Computed values

With GGA-PBEsol, we obtain for trigonal ordered HgS₀.₅Se₀.₅ (P3m1, no. 156) an energy relative to the Cm ordering of 1.740 meV per atom. Calculations on monoclinic Mn₂SiTeO₇ (Cm, no. 8) (-2.4% (001) biaxial strain) with GGA-PBEsol yield a unit-cell edge length a of 6.168 Å, a unit-cell parameter b of 7.946 Å, a c lattice constant of 5.139 Å, a calculated density of 4.992 g/cc, a ⟨dNN⟩ of 1.805 Å and a shortest bond length from Si to its first coordination sphere of 1.688 Å. Calculations on monoclinic SbNiS₃ (C2/m, no. 12) (4.5 GPa) with r2SCAN+rVV10 yield a DOS within ~0.2 eV of EF of 0.392 states/eV per atom. Calculations on trigonal AlVC₂ (P3m1, no. 156) with revTPSS (remark: doubtful: it includes the strain energy of another functional's geometry) yield a ΔHf of 0.09 eV per atom. Calculations on tetragonal TaSbO₅ (I4mm, no. 107) (6 GPa) with LAK yield a calculated Eg^dir of 2.422 eV. Calculations on trigonal Cu₃In₂ScO₆ (P-3m1, no. 164) with GGA-PBEsol yield a softest optical mode frequency at q = 0 (negative if unstable) of 26.40 cm-1. Calculations on trigonal GeSiCSn (P3m1, no. 156) (ε_[11-20] = -2.4%, uniaxial) with GGA-PBE yield a unit-cell edge length a of 3.748 Å, a c lattice constant of 6.259 Å, a calculated density of 5.129 g/cc, a ⟨dNN⟩ of 2.110 Å, a shortest bond length from C to its first coordination sphere of 1.916 Å and a maximum distance from C to its first-shell neighbors of 1.916 Å. With RPBE+SOC, we obtain for monoclinic WTi₃Si₃Ge (Pm, no. 6) (-1.2% (001) biaxial strain) a DOS within ~0.2 eV of EF of 0.485 states/eV per atom. Calculations on monoclinic ordered AlAs₀.₂₅Sb₀.₇₅ (Cm, no. 8) (-1.5% (010) biaxial strain) with GGA-PBEsol yield a maximum distance from Al to its first-shell neighbors of 2.669 Å and a (010) out-of-plane strain of 1.053 %. With r²SCAN, we obtain for trigonal BaMg₂P₂ (P-3m1, no. 164) an electron effective mass of 0.40 m₀. Measurements on unstrained HfSiO4 (amorphous) find a band gap of 6.0 eV. Calculations on cubic HfSiO₄ (F-43m, no. 216) (-0.75% (001) biaxial strain) with HSE06@PBE yield a calculated VBM–CBM gap of 6.37 eV. Calculations on orthorhombic CsPbI₂Br (Pmmm, no. 47) (initial symmetry P21/m) with GGA-PBE (remark: doubtful: it includes the strain energy of another functional's geometry) yield a ΔHf of -1.20 eV per atom. Calculations on monoclinic ordered Hf₀.₅Zr₀.₂₅Ti₀.₂₅N (Cm, no. 8) with GGA-PBE yield an atomic volume of 11.3 Å³ per atom. With Stillinger-Weber (force field), we obtain for Hg6TeS2Se3 (C2) a softest optical mode frequency at q = 0 (negative if unstable) of 52.60 cm-1. Experimentally, unstrained LaAlO3 (perovskite, R-3c) has a band gap of 5.6 eV. Calculations on trigonal LaAlO₃ (P3m1, no. 156) (constrained to the LaScO₃ lattice) with PBEsol0 yield a calculated VBM–CBM gap of 3.81 eV. Calculations on orthorhombic ordered Ge₀.₂₅Sn₀.₇₅O (Pmm2, no. 25) (4.5 GPa) with PBE+D3(BJ) yield a DOS within ~0.2 eV of EF of 0.062 states/eV per atom. With GGA-PBE, we obtain for ZnCdSSe (Pm) (+2% uniaxial strain along [010]) an atomic volume of 24.9 Å³ per atom. Calculations on MgIrAs2 (R3m) (at 1.5 GPa) with PET-MAD-S 1.6 (machine-learned potential) yield an atomic volume of 22.9 Å³ per atom. With HSE03, we obtain for SnCl4 (P2/c) a calculated Eg^dir of 3.373 eV. Calculations on orthorhombic Ta₂ZnSn (Pmmm, no. 47) (+1.6% (001) biaxial strain) with GGA-PBE (remark: without LO-TO splitting) yield a highest-frequency Γ mode without LO–TO splitting of 181 cm-1. Calculations on rhombohedral ScAl₃O₆ (R3, no. 146) with GGA-PBEsol yield a calculated VBM–CBM gap of 5.17 eV. With r²SCAN, we obtain for Ce3ZrO8 (P4/mmm) a calculated VBM–CBM gap of 2.18 eV. Calculations on monoclinic Mg₂FeNb₂O₈ (C2/c, no. 15) with r²SCAN yield a max. atomic spin moment ms of 3.660 μB. Calculations on rhombohedral FePO₃ (R3m, no. 160) (-1.5% (0001) biaxial strain) with PET-OMat-S (machine-learned potential) yield an E_strain of 4.330 meV per atom and a direction-averaged in-plane stress σip (positive for tension) of -3.435 GPa.